Simulation summary

fluorosilicate glass (SiOF) with 7% F (modelled as Si36F8O68), reaction Si-O + HBr → Si-Br + H-O of one molecule with one Si-O bond, at one 1.62 Å bond picked as typical, with the attacked Si bonded to 4 O, and the leaving O to 2 Si at an angle of 142° to the bond | transition-state theory on r2SCAN+rVV10 (remark: not checked against measurements; the glass is a bond-switching model; may be several orders of magnitude too high; the highest of 2 saddles; no tunnelling or back reaction) | common logarithm of the rate constant in s⁻¹ at T = 25 °C, given a molecule neighboring the bond: -25.1 | log10(r/s⁻¹) for the per-bond rate r at 25 °C and an equilibrium gas pressure of 1 bar: -25.4
Sc-doped tetragonal (P42/nmc) ZrO2 with Sc on 12.5% of cation sites and compensating vacancies on 3.12% of O sites, -2% biaxial strain relative to the polar phase's (111) plane, lowest-energy orientation for this phase, one Zr28Sc4O62 SQS cell | LDA (remark: the same calculation in r2SCAN+rVV10 missed its lab check) | ⟨ε^S⟩, static relative permittivity: 31.5 | static relative permittivity perpendicular to the film plane, strain held fixed, 4-fold axis inclined about 55° to the normal: 33.4 | smallest principal value of εr^S (static): 23.0 | second-largest principal static permittivity at constant strain: 35.2 | largest principal static relative permittivity ε^S: 36.4
the reaction Rh(MeCp)(chd)* → Rh(MeCp)* + chd* on Rh(211) precovered with 7.9 O per nm², 1.78 nm² cell, chd: 1,3-cyclohexadiene | harmonic transition-state theory on RPBE//rev-vdW-DF2 (remark: the barrier may be too high, as the path starts above the reactants' lowest state; the surface itself rearranges; the layer rearranges into a higher form than its reference, and a lower one may exist; may be too fast, as any rise to the separated fragments isn't counted) | log10(sr) at 300 °C, with sr the reactive sticking coefficient without blocking by the layer: -35.3
hexagonal Ti (space group #194), sodium diffusing by the vacancy mechanism, on the Ti sublattice, in a pair with one Ti vacancy | r²SCAN (remark: not checked against measurements; a structure wasn't relaxed in its final electronic state) | migration energy for three-dimensional diffusion: 0.69 eV | energy of the highest solute–vacancy exchange transition state above the lowest-energy solute–vacancy pair: 0.16 eV | Eb(solute–vacancy), with Eb > 0 for attraction: 0.40 eV
rutile (TiO2), yttrium-for-titanium substitution, charge 0, spin 1/2, about C1 symmetry, nucleus: O with 3 Ti at 2.11 to 2.17 Å, with the most spin | PBEsol on HSE06 geometries | ¹⁷O isotropic hyperfine coupling constant: -20.8 MHz | ¹⁷O dipolar hyperfine coupling T (A∥ = a_iso + 2T): -79.0 MHz | eQV_zz/h at the ¹⁷O nucleus: -6.96 MHz | local spin population from Voronoi analysis: 0.549 electrons
In-substituted ZnTe (F-43m, 1.56% In occupancy on the Zn site, 2.8×10²⁰ cm⁻³), neutral dopant repeated periodically, cell clamped at the dopant-free r2SCAN+rVV10 lattice, SO coupling ignored | r²SCAN (remark: not checked against measurements) | theoretical energy gap of the pure host crystal: 1.861 eV
the product complex of the gas-phase ligand exchange TaI5 + Al(N(CH3)2)3 → Ta(N(CH3)2)I4 + Al(N(CH3)2)2I, singlet | ωB97X-D3(BJ) | Ta-I bond length (bond that breaks during the reaction): 4.59 Å | Ta-I Mayer bond order (bond broken by the reaction): 0.04 | Al-N bond length (bond that breaks during the reaction): 3.96 Å | Al-N Mayer bond order (bond broken by the reaction): 0.00 | separation of the tantalum and nitrogen atoms between which the reaction forms a bond: 1.89 Å | Mayer bond order (MBO) of the Ta–N bond created during the reaction: 1.46
Hf1 O4 Zr1 (space group #7), hydrogen-fluorine pair (H_i–F_O), O site, 1 Hf + 2 Zr neighbours at a mean 2.11 Å, net moment 1 μB at charge -1 and 0 μB at charge -2 | r²SCAN (remark: one charge is never the lowest (negative U); one vibration describes it poorly; such barriers missed their lab check, and real ones can be far lower) | classical thermal barrier for electron capture from the 1D configuration-coordinate model, starting charge state -1: 0.63 eV
the reaction Ti(NH3)CpCl2* → Ti(NH3)CpCl* + Cl* on N/Ti-terminated TiN(100) | optB88-vdW//rev-vdW-DF2 (remark: this method puts whole depositions too far uphill) | energy change of the surface reaction, each species adsorbed on its own: -0.09 eV
cubic Sc2O3 (space group #206), hydrogen-zirconium pair (H_i–Zr_Sc), q = 0, point group C1 | PBEsol at r2SCAN's lattice | H-Zr bond distance at the defect in the 80-site cell with one k-point: 2.042 Å
the aqueous cleavage of the Ge-Si bond of Ge(SiH3)2F-SiH3 (a cluster model of SiGe) by OH⁻, 3 further explicit waters, etchant at 1 mol/L, associative path | ωB97M-V/SMD//B3LYP-D4 (remark: this method missed its lab check; the change with temperature is unreliable; ωB97M-V's barriers for Ge and SiGe are far above those from measured etch rates) | maximum Gibbs energy rise from the reactants or any minimum to a later transition state at 80 °C: 106.6 kJ/mol | base-10 logarithm of the per-bond Eyring rate in s⁻¹ at 80 °C and an etchant concentration of 1 mol L⁻¹: -2.9
Si_1 on monolayer WS2 | transition-state theory on r2SCAN+rVV10 (remark: this method missed its lab check on barriers; a lower route may have been missed; assumes that the spin changes freely along the path) | surface-diffusion hop rate per path, lowest-barrier direction, 25 °C: 220000 s⁻¹ | surface-diffusion hop rate per path, lowest-barrier direction, 100 °C: 5e+06 s⁻¹ | surface-diffusion hop rate per path, lowest-barrier direction, 250 °C: 1.7e+08 s⁻¹ | surface-diffusion hop rate per path, lowest-barrier direction, 400 °C: 1.2e+09 s⁻¹
ZrSiO4 (space group I41/amd), N on O's site next to N on O's site, charge +1, spin 1/2, about C1 symmetry, nucleus: Zr with 7 O at 2.10 to 2.29 Å and 1 N at 2.43 Å, 3.3 Å from the atom with the most spin | r2SCAN on HSE06 geometries (remark: a lower, rearranged state exists) | quadrupolar coupling constant of ⁹¹Zr: -29.7 MHz | local spin population from Voronoi analysis: 0.032 electrons
amorphous Ga-Zn mixed oxide with a molar Ga-to-Zn ratio of 1:2, O atom (bonded to 1 Ga and 2 Zn at 1.87 to 2.06 Å), quenched sample no. 7, free of defects | LAK on r2SCAN geometries (remark: such values missed their lab check; a learned potential made the glass) | C_Q (e²qQ/h) of ¹⁷O: -2.91 MHz
interstitial oxygen in amorphous indium gallium oxide (In:Ga = 3:1), mean across sites | HSE06 + transition-state theory with r2SCAN prefactors (remark: a learned potential made the glass; not checked against measurements; it may sooner change its charge at some sites; a lower hop is often missed; leaves out hops that are too fast for the theory, which lowers the mean) | log10 ν for the lowest-barrier move of the extra oxide ion, ν in s⁻¹, q = -2, at 100 °C: 1.1 | log10 ν for the lowest-barrier move of the extra oxide ion, ν in s⁻¹, q = -2, at 250 °C: 4.5 | log10 ν for the lowest-barrier move of the extra oxide ion, ν in s⁻¹, q = -2, at 400 °C: 6.5
gaseous Si(OMe)3(O2CH), name: (formato)trimethoxysilane | binary-encounter-Bethe (BEB) theory on G0W0 levels//ωB97X-D3(BJ) (remark: not checked against measurements) | electron energy E_max at peak ionization cross section: 86 eV
clean β-Ga2O3(010) slab, surface Ga atom (bonded to 4 O; 0.1 Å below the adsorbate-free surface's top heavy atom; one of 2 alike) beside reacted SiHMe3 (split into C3H9Si (on O) and H (on Ga)), at a coverage of 0.73/nm² | r2SCAN+rVV10 (remark: the surface is metastable, as it has a lower form; other products may be lower) | d_min(Ga–O): 1.79 Å | maximum Ga–O bond length: 1.97 Å
cubic Al1 As4 In3 (space group #215), palladium interstitial, ordered phase of the alloy | DD-RSH-CAM | shortest Pd–As bond length, q = +1: 2.46 Å | shortest Pd–Al bond length, q = 0: 2.49 Å
Cl-terminated Si(100)-(2×1) (one Cl per dimer atom), F atom (bonded to Si of the surface; 2.0 Å below the adsorbate-free surface's top heavy atom) of reacted SF4 (split into F2S (with no bond to the surface) and 2 × F (on Si)), at a coverage of 0.85/nm² | HSE06 ΔSCF on r2SCAN+rVV10 geometries (remark: its lab check passed, but had no case like this; other products may be lower) | F 1s BE (vs. E_vac of the adsorbate-free surface, one-point calibration to experiment): 691.05 eV
amorphous In2O3, O atom (bonded to 4 In; 2.96 Å from the defect) at interstitial H (charge +1; as a hydroxyl; nearest metals In at 2.6 Å, In at 2.6 Å, In at 2.6 Å, In at 2.7 Å and In at 2.8 Å) | HSE06 on r2SCAN geometries (remark: such values missed their lab check; a learned potential made the glass) | C_Q (e²qQ/h) of ¹⁷O: 2.35 MHz
hexagonal Re (space group #194), calcium diffusing by the vacancy mechanism, on the Re sublattice, in a pair with one Re vacancy | optB86b-vdW on r2SCAN geometries (remark: not checked against measurements) | migration energy for three-dimensional diffusion: 1.86 eV | energy of the highest solute–vacancy exchange transition state above the lowest-energy solute–vacancy pair: 0.02 eV
amorphous indium gallium zinc oxide with an atomic ratio of In:Ga:Zn = 1:2:1, O atom (bonded to 1 In and 2 Ga; 2.78 Å from the defect) at interstitial H (charge +1; as a hydroxyl; nearest metals Ga at 2.3 Å, Ga at 2.6 Å, In at 2.7 Å, Ga at 2.8 Å and In at 3.0 Å) | r²SCAN (remark: such values missed their lab check; a learned potential made the glass) | C_Q (e²qQ/h) of ¹⁷O: 4.28 MHz | EFG asymmetry parameter η: 0.47
tetragonal SrTiO3 (space group I4/mcm), F on O's site next to Mg on Ti's site, charge 0, spin 1/2, on the O site with 4 Sr and 2 Ti at a mean 2.49 Å, about C1 symmetry, nucleus: O with 2 Ti at 1.93 to 2.00 Å and 2 Sr at 2.65 to 2.74 Å, 2.68 Å from the atom with the most spin | r2SCAN on HSE06 geometries (remark: this charge is never the stable one; some of the distortion may be the host's own; in a test radical the isotropic part was over 25% off the all-electron value) | ¹⁷O isotropic hyperfine coupling constant: -11.4 MHz | ¹⁷O dipolar hyperfine coupling T (A∥ = a_iso + 2T): -12.1 MHz
sphalerite ZnSe, hydrogen-hydrogen pair (H_i–H_i), charge 0, D2d symmetry, local vibrational mode: the highest of 3, mainly a stretch of H-H | r²SCAN | v = 0 → 1 transition wavenumber in this mode's one-dimensional anharmonic potential: 3975 cm^-1 | anharmonic wavenumber of the first overtone: 7672 cm^-1 | anharmonic fundamental wavenumber with deuterium substituted for both hydrogen atoms: 2869 cm^-1 | anharmonic isotopic frequency ratio ν_H/νD: 1.386 | (ν_anh − ν_harm)/ν_harm: -6.3 %
CHC adsorbed on Ru(10-15) precovered with 8.9 O per nm², 1.35 nm² cell | optB88-vdW//rev-vdW-DF2 (remark: the same calculation in rev-vdW-DF2 missed its lab check on clean surfaces; the layer rearranges into a higher form than its reference, and a lower one may exist; the search may have missed a lower arrangement of the layer) | formation energy with CH4(g) and H2(g) as reference states: 2.39 eV | adsorption energy relative to that on the clean surface (positive = destabilized): 0.99 eV
clean monoclinic ZrO2(-111) slab, N atom (bonded to N) of intact adsorbed N2O, at a coverage of 0.75/nm² | PBEsol ΔSCF on r2SCAN+rVV10 geometries (remark: its lab check passed, but had no case like this; less sure, as electrons probably drifted into a level that the hole pulls down) | N 1s BE (vs. E_vac of the adsorbate-free surface, one-point calibration to experiment): 407.20 eV
cubic S3 Se1 Zn4 (space group #215), sodium-for-zinc substitution, ordered phase of the alloy | DD-RSH-CAM (remark: a lower state may be missing; this method missed its lab check) | (+1/−1) level relative to the valence band maximum: 0.59 eV | (+1/−1) level's depth below the conduction band minimum: 3.12 eV
α-quartz SiO2, tin-germanium pair (Sn_Si–Ge_Si), charge -1, spin 1/2, about C1 symmetry, nucleus: O with 1 Si at 1.61 Å and 1 Ge at 1.75 Å, 3.33 Å from the atom with the most spin | HSE06 (remark: a lower, rearranged state exists) | ¹⁷O isotropic hyperfine coupling constant: -35.2 MHz | ¹⁷O dipolar hyperfine coupling T (A∥ = a_iso + 2T): -1.89 MHz | eQV_zz/h at the ¹⁷O nucleus: -6.42 MHz | EFG asymmetry parameter η: 0.32 | local spin population from Voronoi analysis: 0.035 electrons | PAW-sphere s spin population of the atom: 0.004 electrons
amorphous Al2O3 with 7.2 OH per nm², etch step *Al + *OH + HF(g) → *Al-F + H2O(g) (HF turning OH into H2O), 1.11 nm² cell | r2SCAN+rVV10 (remark: one patch of a glass that a learned potential made; other bonds change too; the surface is metastable, as it has a lower form) | equilibrium length of the newly formed Al-F bond in the optimized product structure: 1.71 Å
amorphous In-Ga-Zn oxide (In:Ga:Zn = 10:1:1), random atom, defect-free | LAK ΔSCF on r2SCAN geometries (remark: not checked against measurements; a learned potential made the glass) | mean O 1s core-level binding-energy shift over 56 sites (relative to the O mean in the defect-free film): 0.03 eV | O 1s core-level binding energy shift relative to the O average in the defect-free film (minimum over 56 sites): -0.85 eV | O 1s chemical shift with respect to the average O 1s binding energy in the defect-free film, highest of 56 sites: 1.25 eV | dispersion (1 s.d.) of oxygen 1s core-level shifts among 56 sites: 0.38 eV | mean core-level binding-energy shift ΔEB of O 1s (5 sites bonded to 2 In and 1 Ga, zero at the O average of the defect-free film): 0.25 eV | mean core-level binding-energy shift ΔEB of O 1s (3 sites bonded to 2 In and 1 Zn, zero at the O average of the defect-free film): -0.28 eV
hexagonal Nb1 Si2 (space group #180), free-standing 0.78 nm thick (10-11) film, atomic layers: 20, termination: Si on both faces, as-cut spacing to next Si layer: 0.67 Å | RPBE on rescaled r2SCAN geometries (remark: not checked against measurements; partly reconstructed from the ideal cut) | excess energy with respect to bulk at 0 K with diamond-cubic silicon as the reference for surplus atoms: 0.430 eV/atom | excess energy per unit nominal surface area at 0 K with diamond-structure silicon as the reference for surplus atoms: 1.81 J m-2
diamond-cubic Ge (space group #227), nitrogen-aluminum pair (N_Ge–Al_Ge), at the measured lattice, charge 0, C3v symmetry, atom: the defect's N, with 1 Al and 3 Ge as neighbours | r²SCAN | largest principal self-force constant with all other atoms frozen: 11.1 eV/Å² | middle eigenvalue of the on-site force-constant matrix with all other atoms held fixed: 7.02 eV/Å² | on-site IFC (softest axis, other atoms fixed): 6.96 eV/Å²